Sn_Zn near the a-Al₂O₃/a-InGaZn₄O₇ interface, 3.7 Å deep in the a-InGaZn₄O₇ layer measured from interface 2, bonded to 5 O by HSE06 (remark: one site in one model; shallow levels aren't counted) => lowest-formation-energy charge state across the whole amorphous InGaZn₄O₇ band gap 2 e